First-principles data

Compound	Space group	System	Method	d_min(Al–Te), q = -1 [angstrom]	Distance of the Al atom from the lattice site, charge -1 [angstrom]	d_min(Al–Te), q = -2 [angstrom]	Distance of the Al atom from the lattice site, charge -2 [angstrom]
2H-MoTe2	P63/mmc	Al on Mo's site	r2SCAN+rVV10	2.73	0.06	2.73	0.09